Formula, Space group, Functional, Result
AgSb4Se7, P-3m1, r2SCAN+rVV10, mass per unit volume 6.15 g/cm³; energy above the convex hull of competing phases 8 meV/atom; E_coh per atom 3.02 eV atom⁻¹; total DOS at the Fermi energy 0.30 per eV per atom
SrMg2Bi2, P-3m1, DFT (r2SCAN), mass per unit volume 5.75 g/cm³; energy above the convex hull of competing phases -107 meV/atom; E_coh per atom 2.71 eV atom⁻¹
Ti3TaGa2N2, P3m1, DFT (r2SCAN), mass per unit volume 7.80 g/cm³; energy above the convex hull of competing phases 59 meV/atom; E_coh per atom 5.84 eV atom⁻¹; total DOS at the Fermi energy 0.45 per eV per atom
DyScSb, P4/nmm, DFT (r2SCAN), mass per unit volume 7.14 g/cm³; energy above the convex hull of competing phases -64 meV/atom; total DOS at the Fermi energy 0.629 per eV per atom
L12 ScGa3, Pm-3m, DFT (r2SCAN), mass per unit volume 6.25 g/cm³; E_coh per atom 3.65 eV atom⁻¹; total DOS at the Fermi energy 0.432 per eV per atom
MnCo2Ga4, P4/mmm, DFT (r2SCAN), mass per unit volume 7.85 g/cm³; energy above the convex hull of competing phases 31 meV/atom; E_coh per atom 3.62 eV atom⁻¹; total DOS at the Fermi energy 0.34 per eV per atom
NaGeBO4, I-4, DFT (r2SCAN), mass per unit volume 3.55 g/cm³; energy above the convex hull of competing phases 6 meV/atom; E_coh per atom 5.40 eV atom⁻¹
BaCaGe, Pnma, DFT (r2SCAN), mass per unit volume 4.15 g/cm³; energy above the convex hull of competing phases -37 meV/atom; E_coh per atom 3.38 eV atom⁻¹
Ba4GdCu3O9, Pm-3n, DFT (r2SCAN), mass per unit volume 6.50 g/cm³; energy above the convex hull of competing phases -5 meV/atom; E_coh per atom 5.15 eV atom⁻¹; total DOS at the Fermi energy 0.10 per eV per atom
Sc4PS3, Pm-3m, DFT (r2SCAN), mass per unit volume 3.55 g/cm³; energy above the convex hull of competing phases 4 meV/atom; total DOS at the Fermi energy 0.45 per eV per atom
AgHg2AlTe4, I-4, r2SCAN+rVV10, mass per unit volume 6.70 g/cm³; energy above the convex hull of competing phases 6 meV/atom; E_coh per atom 2.58 eV atom⁻¹
Sc5SbTe5, C2/m, DFT (r2SCAN), mass per unit volume 5.41 g/cm³; energy above the convex hull of competing phases 28 meV/atom; E_coh per atom 4.44 eV atom⁻¹; total DOS at the Fermi energy 0.42 per eV per atom
Ca4ZrN4, P-1, r2SCAN+rVV10, mass per unit volume 3.37 g/cm³; energy above the convex hull of competing phases 2 meV/atom; E_coh per atom 5.15 eV atom⁻¹
Co5Pt7, Cm, DFT (r2SCAN), mass per unit volume 16.70 g/cm³; energy above the convex hull of competing phases 45 meV/atom; E_coh per atom 5.38 eV atom⁻¹; total DOS at the Fermi energy 0.61 per eV per atom
Mn3PaO6, P1, DFT (r2SCAN), mass per unit volume 6.70 g/cm³; energy above the convex hull of competing phases 90 meV/atom; E_coh per atom 5.89 eV atom⁻¹
LiLaO2, P21/c, DFT (r2SCAN), mass per unit volume 5.64 g/cm³; energy above the convex hull of competing phases 10 meV/atom; E_coh per atom 5.83 eV atom⁻¹